1. aqueous [Ga(C2H3N3)2(H2O)4]³⁺, octahedral, singlet, ligand bound by 2 ring N, protonated at ring N ×2; ligand, in any protonation state: 1,2,4-triazole: B3LYP-D4/C-PCM with no outer waters highest harmonic frequency 3784 cm^-1
2. monoclinic hafnium(IV) oxide [P2$_1$/c], point defect $\mathrm{Y_{Hf}}$, charge +1, spin 1, about C1 symmetry, nucleus: O with 2 Hf at 2.04 to 2.25 Å and 1 Y at 2.27 Å, 2.81 Å from the atom with the most spin: HSE06 (remark: a lower, rearranged state exists) principal component of A(¹⁷O) with the smallest absolute value 2.14 MHz, intermediate-magnitude principal value of the ¹⁷O hyperfine tensor 9.79 MHz, largest-magnitude principal value of the ¹⁷O hyperfine tensor -106 MHz, core spin-polarisation contribution to A$_{iso}$(¹⁷O) 34.9 MHz
3. scission of CH$_3$F* into CH$_3$* and F* on the (100) face of the δ phase of Ni$_2$Si terminated by Ni (axes b < a < c): harmonic transition-state theory on RPBE//rev-vdW-DF2 log10 of the forward rate coefficient in s⁻¹ at 200 °C -1.4, log10 of the forward rate coefficient in s⁻¹ at 300 °C 0.9, log10 of the forward rate coefficient in s⁻¹ at 400 °C 2.5, base-10 logarithm of the per-site reverse rate constant in s⁻¹ at 300 °C and unit coverages -7.7, log10 of the reaction probability per gas-surface collision at 300 °C -14.2
4. 2H-aluminium nitride, point defect $\mathrm{N_{Al}}$, charge -2, spin 1, about Cs symmetry, nucleus: Al with 4 N at 1.86 to 1.92 Å, 2.89 Å from the atom with the most spin: r²SCAN on HSE06 geometries (remark: the isotropic part lacks core polarization) ²⁷Al isotropic hyperfine coupling constant 35.1 MHz, ²⁷Al anisotropic hyperfine constant b (A∥ = a + 2b) 3.50 MHz
5. bare AlN(0001) with a (2×2) Al adatom reconstruction, neutral Ga atom on Al's site, simulation cell of area 1.00 nm²: r²SCAN+rVV10 Hirshfeld charge of the Ga atom (in an adatom's place) -0.08 e, Hirshfeld charge of the Ga atom (in the top atomic layer (a site that bears an adatom)) 0.22 e, Hirshfeld charge of the Ga atom (in the top atomic layer (a threefold site)) 0.46 e, Hirshfeld charge of the Ga atom (in the third atomic layer) 0.44 e, Hirshfeld charge of the Ga atom (in the fifth atomic layer) 0.45 e
6. zircon-type hafnium(IV) silicate, $\mathrm{Si_{Hf}}$-$\mathrm{Va_{O}}$ associate, charge +2, Cs symmetry, local vibrational mode: the 3rd highest of 5, mostly of atoms other than the defect's Si, in a phonon gap: r2SCAN kinetic energy distribution (KED) fraction for the more strongly contributing of 2 O atoms located 1.89 Å from the defect Si 0.05, fractional contribution to the mode's kinetic energy from the smaller contributor of 2 oxygen atoms 1.89 Å from the defect's silicon 0.04
7. dissociative (e,2e) reaction of gas-phase MoHCl leading to neutral MoCl and the H⁺ ion: CCSD(T)//ωB97X-D3(BJ) (remark: not checked against measurements) thermochemical threshold at 0 K 16.05 eV
8. solid Zn(C12H27N2Si)(Et) (C12H27N2Si has SMILES CC(C)(C)[N-][Si](C)(C)CN1CCCCC1), crystal of discrete molecules packed in P$\bar{1}$, 2 f.u. in the primitive cell: r²SCAN-D4//rev-vdW-DF2 (remark: the same calculation in rev-vdW-DF2 missed its lab check on differences between like compounds) magnitude of the static lattice energy (vibrations neglected) 107.8 kJ mol⁻¹, molar enthalpy of sublimation at T = 298 K, taken as the electronic sublimation energy minus 2RT 102.8 kJ mol⁻¹, ΔE$_{disp}$ (D4 part of the static sublimation energy) 72.6 kJ mol⁻¹
9. α-Al2O3 [R-3c], Si on Al's site next to a vacancy of Al, charge -1, spin 1/2, about C1 symmetry, nucleus: O with 3 Al at 1.87 to 1.99 Å, with the most spin: r²SCAN on HSE06 geometries electric quadrupole interaction constant eQV_zz/h of O-17 -11.1 MHz, atomic spin population (Voronoi partitioning) 0.704 electrons
10. reaction RhCp(CO)2* → Rh(cyclo[CCHCHCHCH])(CO)2* + H* on Al/Rh-terminated RhAl(110): harmonic transition-state theory on r²SCAN+rVV10//rev-vdW-DF2 (remark: the same calculation in rev-vdW-DF2 missed its lab check on barriers) log10 of the forward rate coefficient in s⁻¹ at 200 °C 6.5, log10 of the forward rate coefficient in s⁻¹ at 300 °C 7.6, log10 of the forward rate coefficient in s⁻¹ at 400 °C 8.4, base-10 logarithm of the per-site reverse rate constant in s⁻¹ at 300 °C and unit coverages 4.3, log10 of the reaction probability per gas-surface collision at 300 °C 0.0
11. gaseous Ni(EtCp)F, name: (ethylcyclopentadienyl)fluoronickel: ωB97X-D3(BJ) zero-point energy E$_{ZP}$ 3.897 eV
12. gaseous GaI3 in the saturated vapor over solid Ga2I6, molecular crystal, space group P21/c, 2 formula units per primitive cell: r²SCAN+rVV10//rev-vdW-DF2 (remark: the same calculation in rev-vdW-DF2 missed its lab check on differences between like compounds; melting and decomposition are ignored) mole fraction in the saturated vapor at a total pressure of 1 Torr 0.77
13. hydroxylated tetragonal SrTiO3(001), SrO-ended, with 3.3 OH that bridge two Sr and 3.3 lattice OH per nm², etch step *Sr + *OH + HF(g) + H2O(g) → *Sr-F + H2O(g) + H2O(g) (HF turning OH into H2O, with H2O as the proton's relay, with its F going to Sr), cell area 1.21 nm²: rev-vdW-DF2//r²SCAN+rVV10 (remark: not checked against measurements; a higher saddle may lie on the way; the saddle covers only a later part of the step; the saddle may be that of another motion; the surface is metastable, as it has a lower form) E$_a$ from the initial state of the path 0.05 eV, E$_{TS}$ relative to the separated reactants -2.20 eV, effective barrier including desorption, defined as the largest rise from any state to a later state 1.49 eV
14. gaseous Ta(NtBu)Br3⁺, doublet, cation of: tribromo(tert-butylimido)tantalum: ωB97X-D3(BJ) net atomic charge of tantalum in the Hirshfeld scheme 0.63 e, Hirshfeld charge of the tert-butylimido group 0.26 e, lowest Br Hirshfeld atomic charge 0.02 e, Hirshfeld charge of the most positive bromine atom 0.07 e, unpaired spin population on tantalum from Hirshfeld analysis 0.09, Hirshfeld fragment spin of the tert-butylimide ligand 0.80
15. glassy InGaZnO$_4$, O vacancy (charge +1; the missing O was bonded to 1 In, 1 Ga and 1 Zn; nearest metals Ga at 1.7 Å, Zn at 2.1 Å, In at 2.2 Å, Zn at 2.8 Å and Zn at 3.0 Å): HSE06 (remark: not checked against measurements; a learned potential made the glass) energy relative to the average of the states with one more and one fewer electron (positive means this form is never stable) 0.84 eV
16. N substituting for S in free-standing monolayer GaS: r²SCAN+rVV10 + spin-orbit coupling (remark: such values missed their lab check) (+1/0) level relative to the valence band maximum -0.04 eV, (+1/0) level's depth below the conduction band minimum 2.85 eV, (+1/0) charge transition level relative to the vacuum level -6.53 eV, (0/-1) level relative to the valence band maximum 1.22 eV, (0/-1) level's depth below the conduction band minimum 1.58 eV, (0/-1) charge transition level relative to the vacuum level -5.27 eV
17. 1T-SnS$_2$ (monolayer, free-standing), defect: O adatom: r²SCAN+rVV10 (remark: the same atoms are lower as another defect; not checked against measurements) binding energy of the free neutral atom to the sheet (positive if bound) 3.59 eV
18. vapor-phase ligand metathesis of TiI4 with BH3 giving TiHI3 and BH2I: PBE0-D3(BJ)//ωB97X-D3(BJ) (remark: not checked against measurements) ΔH$_{rxn}$ at 298 K 97.1 kJ mol⁻¹
19. the gas-phase reaction MoCl5 + HOSiH2OSiH2OH → Mo(OSiH2OSiH2OH)Cl4 + HCl, second reactant: a molecular model of a pair of neighbouring silanols; surface modeled: silica: ωB97M-V//ωB97X-D3(BJ) Eckart transmission coefficient for the highest-energy transition state at 100 °C 1, Eckart transmission coefficient for the highest-energy transition state at 200 °C 1, Eckart transmission coefficient for the highest-energy transition state at 300 °C 1, Eckart transmission coefficient for the highest-energy transition state at 400 °C 1
20. OH-terminated amorphous SiO$_2$ (4.1 OH nm⁻²), reaction O-H* + SiH2Me2 → O-SiHMe2* + H2 (first ligand exchange), simulation cell of area 1.45 nm²: HSE06-D3(BJ)//r²SCAN+rVV10 with a ωB97M-V cluster correction (remark: r2SCAN+rVV10 missed its lab check on barriers; one patch of a glass that a learned potential made) energy barrier relative to the adsorbed reactants 1.82 eV, energy of the transition state with respect to the infinitely separated reactants 1.13 eV, transition-state energy relative to the adsorbed products 2.50 eV, overall barrier for reaction and desorption, taken as the largest uphill energy difference from any earlier to any later state 1.82 eV
21. pair of neutral Cu and Xe atoms in vacuum, lowest state found, E(AB) − E(A) − E(B): scalar-relativistic PBE0 (remark: not checked against measurements) potential energy of interaction with the atoms 2.2 Å apart 0.798 eV, potential energy of interaction with the atoms 2.4 Å apart 0.314 eV, potential energy of interaction with the atoms 2.6 Å apart 0.127 eV
22. quicksilver [R$\bar{3}$m], geometry optimized at the r²SCAN level: HSE06 (remark: the lattice has imaginary phonons at 295 K in one or more functionals) areal ballistic conductance for transport normal to the (0001) plane 0.732 ×10¹⁵ S/m², areal ballistic conductance for transport normal to the (10$\bar{1}$0) plane 0.602 ×10¹⁵ S/m², areal ballistic conductance for transport normal to the (11$\bar{2}$0) plane 0.586 ×10¹⁵ S/m², areal ballistic conductance for transport normal to the (10$\bar{1}$1) plane 0.629 ×10¹⁵ S/m²
23. dissociative (e,2e) reaction of gas-phase HfFCl$_2$ leading to neutral HfFCl and the Cl⁺ ion: r²SCAN-D4//ωB97X-D3(BJ) (remark: not checked against measurements) thermochemical threshold at 0 K 18.46 eV
24. c-elemental silicon, $\mathrm{Va_{Si}}$-$\mathrm{F_{i}}$ associate, charge 0, spin 1/2, about Cs symmetry, nucleus: Si with 3 Si at 2.32 to 2.33 Å, with the most spin: HSE06 atomic spin population (Voronoi partitioning) 0.554 electrons, site-projected net spin of s character (PAW sphere) 0.034 electrons, p-orbital spin population in the atom's PAW sphere 0.196 electrons, atomic d spin population ρ$_d$ (PAW sphere) -0.002 electrons
25. γ-TiAl(110) slab with one Ag-for-Al substitution 5.5 Å from its Al-terminated surface, 4-atom cell indexing: BEEF-vdW on rescaled rev-vdW-DF2 geometries (remark: the same calculation in rev-vdW-DF2 missed its lab check on pure metals) formation energy of substitutional Ag on the Al site (referenced to the elemental solids) 1.11 eV
26. gaseous BH3(OMe2), name: (dimethyl ether)trihydridoboron: B2GP-PLYP-D3(BJ)//ωB97X-D3(BJ) (remark: not checked against measurements; the ion is at best metastable) vertical detachment energy of the anion (weakly bound fragments) 0.18 eV
27. amorphous In-Ga-Zn oxide (In:Ga:Zn = 2:1:2), Ga atom (bonded to 5 O and 1 H; to 5 O without the defect; 1.78 Å from the defect) at interstitial H (charge -1; as H on metal; nearest metals Zn at 1.6 Å, Ga at 1.8 Å, In at 3.0 Å, Zn at 3.5 Å and In at 3.5 Å): HSE06 on r²SCAN geometries (remark: such values missed their lab check; a learned potential made the glass; usually not the lowest form at this charge; includes a lasting rearrangement of the glass; the sign means little, as η is near 1) quadrupole interaction constant C_Q of the ⁷¹Ga nucleus 9.3 MHz
28. gas-phase reaction Hf(NHtBu)4 → Hf(NHtBu)3 + NHtBu: ωB97M(2)//PBE0-D3(BJ) (remark: not checked against measurements) BDE_298 422.2 kJ mol⁻¹
29. gaseous WO(NH2), name: amidooxotungsten: ωB97M-V//ωB97X-D3(BJ) spin multiplicity of the ground state 4
30. gas-phase ion-pair formation e⁻ + Ni(EtCp)F → Ni(EtCp)⁺ + F⁻ + e⁻: PBE0-D3(BJ)//ωB97X-D3(BJ) (remark: not checked against measurements; a ground state's spin is unsure) thermochemical threshold at 0 K 8.52 eV
31. amorphous indium gallium zinc oxide (In:Ga:Zn = 3:1:2 in atomic ratio) with interstitial oxygen, local structure when q = 0: peroxide unit, one O bound to Ga/In at 1.89/2.25 Å, the other to In/In at 2.29/2.31 Å: r2SCAN (remark: a learned potential made the glass; not checked against measurements, and a related check on crystals missed; the RPA puts such levels lower in energy; one site in one model) (0/-2) level's depth below the conduction band minimum 0.58 eV
32. 2,2,6,6-tetramethyl-3,5-heptanedione (enol) adsorbed on bare Ru(0001), non-dissociative adsorption, θ = 0.63 nm⁻²: rev-vdW-DF2 (remark: the same calculation in r2SCAN+rVV10 missed its lab check) energy of adsorption, negative when adsorption is favorable -1.99 eV